Simulation summary

Q: What does r2SCAN+rVV10 give for an anatase TiO2 supercell of 16 formula units with 2 Ti replaced by Lu and 1 O vacancy (space group P1, fully optimized lattice, most stable atomic arrangement found, axes referred to ideal anatase with a ≤ b) (remark: not checked against measurements)?
A: The cell length a is 3.798 angstrom, the b is 3.799 angstrom, the unit cell parameter c is 9.832 angstrom, the V_f.u. is 35.46 Å^3 and the maximum lattice angle deviation from 90° is 0.1 deg.

Q: What does GGA-PBEsol give for Sr-substituted wurtzite ZnO (25% cation-site substitution) (single-domain, fully relaxed Zn36Sr12O48 supercell, one special quasi-random structure) (remark: not checked against measurements)?
A: The piezoelectric tensor component e33 is 1.40 C m⁻², the piezoelectric tensor component e31 is -0.70 C m⁻², the piezoelectric tensor component e15 is -0.53 C m⁻² and the e31,f is -1.55 C m⁻².

Task: estimate the HSE06 on r2SCAN geometries result for F-43m InP containing 7.3×10²⁰ cm⁻³ of Si_In defects (3.7% of In sites) (periodically repeated neutral impurity, at the pure host's r2SCAN+rVV10 lattice constants, SOC not included) (remark: not checked against measurements).
Answer: doping-induced energy shift of the bottom level of the split CB edge manifold -0.261 eV, spectral weight of the lowest level of the split conduction band edge 80 %, energy shift on doping of the second-lowest component of the split conduction band minimum 0.492 eV and spectral weight of the first excited sublevel of the split conduction band minimum (CBM) 19 %

Task: estimate the ωB97M-V//ωB97X-D3(BJ) result for gaseous RuF2(OH) (name: difluoro(hydroxo)ruthenium) (remark: not checked against measurements; a ground state's spin is unsure).
Answer: EA (adiabatic) 2.42 eV

Task: estimate the PBEsol ΔSCF on r2SCAN+rVV10 geometries result for an N atom (in NH2; bonded to 2 H, and to 2 Ru of the surface) of the adsorbed product of the step NH3 → NH2* + H* (NH3 dissociates at a bond to H) on Ru(0001) (clean surface) (coverage 0.99 × 10¹⁴ cm⁻²) (remark: not checked against measurements; the product may have lower forms).
Answer: ΔBE(N 1s) vs. N bonded to 3 H in gas-phase NH3, after adding the work function Φ of the adsorbate-free surface -2.19 eV

Q: What does HISS give for a peroxide defect formed by hole self-trapping (charge state +2) in amorphous In-Ga-Zn-O (In:Ga:Zn = 1:1:2) (on atoms within a few Å of an O site at the top of the valence band, originally bonded to Zn at 1.93 Å, In at 2.13 Å, Zn at 2.15 Å, In at 2.45 Å, Fermi level at the conduction band minimum, against the perfect film) (remark: a learned potential made the glass; not checked against measurements, and a related check on crystals missed; one site in one model; includes a lasting rearrangement of the glass)?
A: The E_f (q = +2) is 4.96 eV.

Q: What does r2SCAN on HSE06 geometries give for Ge on Si's site next to interstitial O in alpha-quartz SiO2 (P3221) (charge +1, spin 1/2, about C1 symmetry, nucleus: O with 1 O at 1.31 Å and 1 Ge at 1.93 Å, part of the defect and with the most spin) (remark: in a test radical the isotropic part was over 25% off the all-electron value)?
A: The isotropic ¹⁷O HFCC is -68.2 MHz and the uniaxial hyperfine constant b of the oxygen-17 nucleus (A∥ = a + 2b) is -87.2 MHz.

Q: What does CCSD(T)//PBE0-D3(BJ) give for the gas-phase reaction TeH(vinyl) → TeH2 + C2H2 (remark: not checked against measurements)?
A: The ΔH_298K for the reaction is 133.8 kJ/mol.

Q: What does HSE06 on r2SCAN geometries give for a hydroxyl's O at interstitial H (charge -1; with two electrons trapped on metals) in non-crystalline InGaZnO4 formed by cooling at 270 kelvin per picosecond (remark: such values missed their lab check; a learned potential made the glass; some sites may ionize in a larger cell; some sites aren't minima in HSE06; most sites include a lasting rearrangement of the glass; most sites are probably less stable than at charge +1)?
A: The mean absolute nuclear quadrupole coupling constant C_Q of oxygen-17 across 32 sites is 5.64 MHz, the minimum magnitude of the ¹⁷O quadrupolar coupling constant C_Q over 32 sites is 3.51 MHz, the maximum absolute nuclear quadrupole coupling constant C_Q of oxygen-17 among 32 sites is 7.36 MHz, the 1σ variation over 32 sites in the unsigned ¹⁷O NMR quadrupolar coupling C_Q is 1.12 MHz, the ¹⁷O C_Q magnitude (mean of the 3 sites with 2 Ga and 1 Zn neighbors) is 5.17 MHz and the size of the quadrupole coupling C_Q of ¹⁷O (mean over the 4 sites where it's bonded to 2 In) is 5.99 MHz.

Task: estimate the HISS result for vacant O site near the boundary between non-crystalline HfO2 and non-crystalline In2O3 (6.5 Å into the amorphous In2O3 from interface 1, total charge 0, reaction: the O vacancy + H2 → 2 H on its cations) (remark: one path at one site in one model; an end point may not be fully relaxed; more than one step, with one saddle converged; the path dips below its end; not checked against measurements).
Answer: activation energy for the reverse reaction, E_a,r 0.95 eV

Q: What does ωB97M-V//ωB97X-D3(BJ) give for the gas-phase ion-pair dissociation e⁻ + HfF4(C2H4) → HfF3(C2H4)⁺ + F⁻ + e⁻ (remark: not checked against measurements)?
A: The 0 K thermochemical threshold energy is 9.88 eV.

Q: What does r2SCAN+rVV10//rev-vdW-DF2 give for the reaction Rh(acac)(CO)2* + H* → Rh(CO)2* + Hacac* on Rh(111) (Hacac: acetylacetone (enol), acac: acetylacetonate) (remark: the same calculation in rev-vdW-DF2 missed its lab check; the saddle is only one stage's, and another may be higher; DFT didn't follow the whole path; the slab's lower magnetic state isn't used)?
A: The ΔE‡ from the separately adsorbed reactants is 1.44 eV.

Q: What does ωB97M-V/SMD//B3LYP-D4 give for the aqueous cleavage of the Si-C bond of Si(OH)3-CH2CH2SiH3 (a cluster model of SiC or SiCO) by HF (3 further explicit waters, etchant at 1 mol/L, associative path) (remark: this method missed its lab check)?
A: The electronic energy of the reactant complex relative to the isolated reactants is -31.1 kJ/mol, the electronic energy of TS1 (Si–F bond formation and H transfer) relative to the separated reactants is 7.5 kJ/mol, the ΔE_elec of the intermediate (adduct) vs. separated reactants is -3.5 kJ/mol, the electronic energy of transition state 2, where the silicon–carbon bond breaks and 2 hydrogen transfers occur, relative to infinitely separated reactants is 104.5 kJ/mol and the product complex (PC) electronic energy relative to infinitely separated reactants is -151.7 kJ/mol.

Task: estimate the rev-vdW-DF2//r2SCAN+rVV10 result for the reaction [C4H9O3P]H* + MoO2Cl2 → [C4H9O3P]MoOCl2(OH)* at a full inhibitor layer of butylphosphonic acid (bound by BuPO3H2 → PC4H10O3* + ½ H2; 5.6 per nm²) on clean (100)-oriented TiN surface (1.78 nm² surface unit cell) (remark: not checked against measurements; a higher saddle may lie on the way).
Answer: apparent activation energy relative to the separated reactants 2.38 eV and ΔE‡ (from the adsorbed state) 2.81 eV

Q: What does optB88-vdW//rev-vdW-DF2 give for the reaction Rh(hfac)(CO)2(g) → RhF3(s) + 4 C(s) + CHF3(g) + 2 CO2(g) (hfac: hexafluoroacetylacetonate) (remark: this method missed its lab check, putting depositions too far uphill)?
A: The reaction energy without zero-point or thermal corrections is -2.77 eV, the reaction Gibbs energy at 200 °C with all gaseous species at partial pressures of 1 bar is -3.82 eV, the reaction Gibbs energy at 300 °C with all gaseous species at partial pressures of 1 bar is -4.02 eV and the reaction Gibbs energy at 400 °C with all gaseous species at partial pressures of 1 bar is -4.22 eV.

Q: What does r2SCAN-D4/SMD//B3LYP-D4 give for the aqueous cleavage of the Ti-N bond of Ti(OOH)(OH)2-NHTi(OH)3 (a cluster model of titanium nitride in peroxide) by F⁻ (3 extra explicit H2O, [etchant] = 1 M, incoming ligand coordinates to the metal first) (remark: this method missed its lab check; the change with temperature is unreliable; the metal has fewer neighbors than in many solids, so may react far more easily than its film; the metal may hold too few waters; ωB97M-V's barriers on metals are below measured ones; forms with a further bridge, which can be much lower, were left out)?
A: The per-bond log10 TST rate (rate in s⁻¹) for 1 M etchant at T = 80 °C is 6.6.

Task: estimate the RPBE on rescaled rev-vdW-DF2 geometries result for Pt in place of one Mo atom 4.4 Å below the Mo(110) surface (remark: the same calculation in rev-vdW-DF2 missed its lab check on pure metals).
Answer: E_sub (Pt replacing Mo, solid Pt and Mo as references) 0.35 eV

Task: estimate the transition-state theory on HSE06-D3(BJ)//r2SCAN+rVV10 result for the reaction O-H* + MoCl5 → O-MoCl4* + HCl at a full inhibitor layer of aniline (bound by aniline + OH* → C6H6N* + H2O; 2.7 per nm²), less one molecule per cell, on amorphous TiO2 with 4.1 OH per nm² (1.46 nm² cell, gas at 10 Pa) (remark: not checked against measurements; from a constrained structure, not a true saddle; one patch of a glass that a learned potential made; the products lie above the transition state; with estimated vibrations).
Answer: log₁₀ of the net reaction rate per surface site (s⁻¹) at 250 °C, side reactions ignored 4.1, log₁₀ of the net reaction rate per surface site (s⁻¹) at 400 °C, side reactions ignored 4.1 and log₁₀ of the net reaction rate per surface site (s⁻¹) at 550 °C, side reactions ignored 4.0

Q: What does rev-vdW-DF2//r2SCAN+rVV10 give for the reaction OH(surface) + 1/2 Cl2(g) → Cl(surface) + 1/2 O2(g) + 1/2 H2(g) on OH-terminated MgO(111) (initial bridging hydroxyl density 13.1 nm⁻²) with 9.8 OH/nm² exchanged for Cl (surface unit cell of 0.92 nm²) (remark: not checked against measurements; a rebuilt layer, which a real surface needn't reach; this coverage is unstable against its neighbours, or a lower structure was missed)?
A: The mean reaction energy between zero coverage and this coverage is 1.90 eV.

Task: estimate the rev-vdW-DF2 on r2SCAN+rVV10 geometries result for one N2 molecule in amorphous-phase HfO2 (lowest-energy solute site in one amorphous cell, centred 2.18 Å from the nearest atom of the solute-free host, minimum solute–host separation r(N–O) = 2.34 Å) (remark: not checked against measurements; a learned potential made the glass; for the intact gas, which may also react with the glass).
Answer: E_sol (vs. free gas, < 0 if bound) 1.47 eV

Q: What does binary-encounter-Bethe (BEB) theory on Hartree-Fock orbitals with an ωB97M-V threshold give for gaseous HfI2 (name: hafnium diiodide) (remark: not checked against measurements; Hartree-Fock's electronic state may differ from DFT's; spin-contaminated)?
A: The 50 eV total electron ionisation (EI) cross-section is 15.6 Å², the 70 eV total electron ionisation (EI) cross-section is 15.2 Å², the 100 eV total electron ionisation (EI) cross-section is 13.8 Å², the 200 eV total electron ionisation (EI) cross-section is 10.1 Å², the 500 eV total electron ionisation (EI) cross-section is 5.54 Å² and the 1000 eV total electron ionisation (EI) cross-section is 3.27 Å².

Task: estimate the harmonic transition-state theory on RPBE//rev-vdW-DF2 result for the reaction SiH2CH2CHCH2* → CH2CHCH2* + SiH2* on Si-terminated PtSi(011) (axes b < a < c).
Answer: log10 of the rate constant of the forward reaction in s⁻¹ at 200 °C 5.9, log10 of the rate constant of the forward reaction in s⁻¹ at 300 °C 7.4, log10 of the rate constant of the forward reaction in s⁻¹ at 400 °C 8.4 and log10 of the reverse reaction rate per site in s⁻¹ at unit coverages and 300 °C 8.3

Task: estimate the r²SCAN result for (10-10) cleavage of gallium nitride (P6_3mc, no. 186) (wurtzite, cleaved across the 1.84 Å interlayer spacing, mixed Ga/N termination on both faces).
Answer: traction at a rigid opening displacement of 0.15 Å 24.3 GPa, traction at a rigid opening displacement of 0.3 Å 35.0 GPa, traction at a rigid opening displacement of 0.45 Å 37.7 GPa, traction at a rigid opening displacement of 0.6 Å 35.9 GPa, traction at a rigid opening displacement of 0.8 Å 31.5 GPa and traction at a rigid opening displacement of 1.05 Å 24.1 GPa

Q: What does transition-state theory on optB88-vdW//r2SCAN+rVV10 give for the reaction Hf(NMe2)4 → C8H23HfN4* + H* (by C-H scission; Hf(NMe2)4 = tetrakis(dimethylamido)hafnium) at a full inhibitor layer of acetylacetone (enol) (bound by Hacac → C5H7O2* + ½ H2; 2.7 per nm²), less one molecule per cell, on bare Cu(111) slab (lateral cell area 1.48 nm², under 10 Pa of gas) (remark: not checked against measurements; assumes that the H is carried off; no path to this product was searched; the inhibitors move aside, over an unknown barrier; with estimated vibrations)?
A: The log₁₀ of the net reaction rate per surface site (s⁻¹) at 150 °C, side reactions ignored is -3.8, the log₁₀ of the net reaction rate per surface site (s⁻¹) at 250 °C, side reactions ignored is -4.1 and the log₁₀ of the net reaction rate per surface site (s⁻¹) at 350 °C, side reactions ignored is -4.3.

Task: estimate the r2SCAN+rVV10 result for the reaction Si-H* + GaEt3 → Si-GaEt2* + C2H6 (ligand exchange on a hydrogen-ended surface) on H:Si(100)-2×1 with both atoms of every dimer singly terminated (1.18 nm² surface cell).
Answer: product bond length r(Ga–Si) for the newly formed bond 2.41 angstrom

Task: estimate the ωB97M-V//ωB97X-D3(BJ) result for the gas-phase dissociation Al(vinyl)Cl2⁺ → AlCl2⁺ + C2H3 (remark: not checked against measurements).
Answer: D(0 K) 1.95 eV

Q: What does B3LYP-D4/C-PCM with no outer waters give for aqueous-phase [VO(OH)(H2O)4]2+ (octahedral coordination, spin singlet)?
A: The maximum harmonic vibrational wavenumber is 3815 cm⁻¹.

Q: What does PBE0-D3(BJ)//ωB97X-D3(BJ) give for the gas-phase electron-impact dissociative ionization ZrBr2 + e⁻ → Br⁺ + ZrBr + 2e⁻ (remark: not checked against measurements; a ground state's spin is unsure)?
A: The 0 K thermochemical threshold energy is 16.37 eV.

Q: What does ωB97M-V/C-PCM//B3LYP-D4 give for the reaction in water with H2O2 and Si(OH)3(N(SiH3)2) as reactants and Si(OH)3(OOH) and SiH3(NHSiH3) as products (in pure water, 1 M undissociated molecules, continuum solvation only) (remark: checked against only a few measurements)?
A: The G(products) − G(reactants) at 25 °C is -19.2 kJ/mol.

Q: What does PBE0-D3(BJ) on r2SCAN+rVV10 geometries give for the reaction Si-N + NH3 → Si-NH2 + H-N of one molecule with one Si-N bond in Si-rich hydrogenated amorphous silicon nitride (a-SiN:H, 13 at.% H, Si52N56H16 supercell) (for one representative 1.75 Å Si–N bond, attacked Si coordinated by 4 N, leaving N by 3 Si, at 118° and 127° to the breaking bond) (remark: the glass is a bond-switching model; the attacked bond doesn't fully break; a higher saddle may lie on the way)?
A: The calculated Γ-point band gap of the cell at the transition state is 4.04 eV.

Task: estimate the RPBE//rev-vdW-DF2 result for Al(acac) adsorbed on Co(0001) (acac: acetylacetonate) (remark: the same calculation in rev-vdW-DF2 missed its lab check).
Answer: energy of formation from Al(s), CH4(g), H2O(g) and H2(g) 4.25 eV

Task: estimate the PBEsol on r2SCAN geometries result for the model's 54 O atoms bonded to three Hf in the amorphous HfO2 in a stack of TaN(001)/a-HfO2/TaN(001) (+4.8 O/nm²) (remark: atoms' shifts narrowly missed their lab check; one small model of the interface; the stack has a lower, rebuilt form; the shift's zero is unsure by a few tenths of an eV).
Answer: site-averaged initial-state O 1s XPS shift relative to the mean line 3 to 5.5 Å away from the metal in amorphous HfO2 -0.03 eV, minimum initial-state contribution to the O 1s binding-energy shift, measured from the mean line 3 to 5.5 Å into the amorphous HfO2 from the metal -0.63 eV and maximum initial-state ΔE_B(O 1s) relative to the mean E_B at 3–5.5 Å from the metal in amorphous HfO2 0.53 eV